Computed values

Q: What does r²SCAN + transition-state theory give for low-density amorphous InGaZnO4 (mass density 5.53 g/cm³) containing an H_i defect (simulation cell of 168 atoms, sample ID 2) (remark: a learned potential made the glass; not checked against measurements)?
A: The ratio of the proton's diffusivity to the deuteron's (at 100 °C) is 5.9, the ratio of the proton's diffusivity to the deuteron's (at 200 °C) is 3.1, the ratio of the proton's diffusivity to the deuteron's (at 300 °C) is 2.2 and the ratio of the proton's diffusivity to the deuteron's (at 400 °C) is 1.9.